Computed values

- α-quartz SiO2(0001) surface with 9.7 geminal silanols/nm², band of the Si-O stretch of OH bonded to Si (mixed with the antisymmetric Si-O stretch of OH bonded to Si; the higher in wavenumber of 2 such; 3 modes per cell) at the reacting site after the step O-H* + HfCl4 → O-HfCl3* + HCl, 1.4 nm² cell: r2SCAN+rVV10 (remark: such values missed their lab check in r2SCAN+rVV10; the product may have lower forms) intensity-weighted mean harmonic frequency 958 cm^-1, harmonic wavenumber with deuterium substituted for hydrogen 961 cm^-1